First-principles data

We ran r2SCAN on the Ta_Sc defect in hexagonal ScHf5 (P-62m, hexagonal) (site fraction 1/6) (remark: doubtful: it includes the strain energy of another functional's geometry) and found that its substitution energy E_sub is 0.60 eV.
We ran SevenNet-l3i5 (machine-learned potential) on the C_N defect in trigonal In2NAs (P3m1, trigonal) (site fraction 1/9) and found that its substitution energy E_sub is 1.26 eV.
We ran SevenNet-0+D3(BJ) (machine-learned potential) on Te substituting for P in Al2B2N2AsP (P-6m2) (1 in 4) and found that its substitution energy E_sub is 2.30 eV.
When the Sn_Si defect (site 2 of 3) in monoclinic Ge3Si3N8 (Pm, monoclinic) (site fraction 1/6) is calculated with SevenNet-l3i5 (machine-learned potential), the substitution energy E_sub is 3.91 eV.
When Si substituting for Sc (next to 1 Sb, 1 Sc and 7 Te) in Sc2Sb2SeTe5 (Cm) (1 in 6) is calculated with r2SCAN (remark: doubtful: it includes the strain energy of another functional's geometry), the substitution energy E_sub is 2.55 eV.
When the K_Na defect in orthorhombic sodium tetraiodoaluminate (Pnma, orthorhombic) (site fraction 1/4) is calculated with SCAN (remark: doubtful: it includes the strain energy of another functional's geometry), the substitution energy E_sub is -0.55 eV.
When Sb substituting for Se (site 2 of 2) in Se (C2) (under +2% of biaxial strain in the (11-20) plane, 1 in 24) is calculated with PBE (remark: doubtful: it includes the strain energy of another functional's geometry), the substitution energy E_sub is -0.16 eV.
We ran PBE+D3(BJ) on the P_Se defect in trigonal InGa3SeS3 (P3m1, trigonal) (site fraction 1/4) and found that its substitution energy E_sub is 1.56 eV.
When the Si_As defect (next to 3 Ga and 1 In) in orthorhombic InGa2As3 (Imm2, orthorhombic) (site fraction 1/15) is calculated with PBEsol, the substitution energy E_sub is 1.32 eV.
When the F_O defect in B1 zinc oxide (site fraction 1/16) is calculated with PBE, the substitution energy E_sub is 0.10 eV.
We ran PBE on Ge substituting for Al (next to 3 Ag and 9 Al) in CoAg2Al5 (P-3m1) (1 in 20) and found that its substitution energy E_sub is 0.38 eV.
We ran LDA on Al substituting for Zn (site 2 of 2) in CdZnS2 (R3m) (1 in 8) (remark: doubtful: it includes the strain energy of another functional's geometry) and found that its substitution energy E_sub is 0.50 eV.
When O substituting for N (next to 3 Ge and 1 Zr) in Zr3Ge3N8 (R-3m) (1 in 16) is calculated with SCAN (remark: doubtful: it includes the strain energy of another functional's geometry), the substitution energy E_sub is -2.13 eV.
When the B_C defect in cubic carbon (Fd-3m, cubic) (site fraction 1/54) is calculated with PBEsol (remark: doubtful), the substitution energy E_sub is 1.18 eV.
We ran r2SCAN on the Hf_Y defect in half-Heusler yttrium platinum antimonide (site fraction 1/8) (remark: doubtful: it includes the strain energy of another functional's geometry) and found that its substitution energy E_sub is 1.53 eV.
We ran r²SCAN+D3(BJ) on the Br_Te defect (site 3 of 9) in triclinic Bi2Sb4Te9 (P1, triclinic) (site fraction 1/18) and found that its substitution energy E_sub is -0.33 eV.
When the Pb_Sb defect (next to 2 Se and 4 Te) in a sheet of ScBiSb2Se3Te3 (site fraction 1/4) is calculated with PBE (remark: doubtful), the substitution energy E_sub is 0.06 eV.
We ran PET-OMat-S+D3(BJ) (machine-learned potential) on Cd substituting for Ga in GaAlAsSb (Pmm2) (1 in 8) and found that its substitution energy E_sub is 0.69 eV.
We ran PBEsol on the C_N defect in rhombohedral TaNb2N3 (R32, rhombohedral) (biaxial ε_∥ = -1% on (0001), doping level 1/12) (remark: doubtful) and found that its substitution energy E_sub is 1.94 eV.
When Ti substituting for Zr (site 2 of 3) in HfZr5N6 (P-1) (1 in 10) is calculated with PET-MAD-S 1.6 (machine-learned potential), the substitution energy E_sub is 0.34 eV.
When the Au_Pb defect in trigonal Pb2SnS3 (P-3m1, trigonal) (site fraction 1/8) is calculated with PBE, the substitution energy E_sub is 1.78 eV.
We ran PBE on Sr substituting for Y in YSc2AlN4 (P2/m) (1 in 4) (remark: doubtful: it includes the strain energy of another functional's geometry) and found that its substitution energy E_sub is 4.57 eV.
We ran LDA on the O_N defect (site 1 of 4) in monoclinic Mg2GeSiN4 (Pc, monoclinic) (site fraction 1/16) and found that its substitution energy E_sub is -0.86 eV.
We ran MACE-MPA-0+D3(BJ) (machine-learned potential) on N substituting for O (3-fold site) in MgTiO3 (C2/m) (1 in 18) and found that its substitution energy E_sub is 5.10 eV.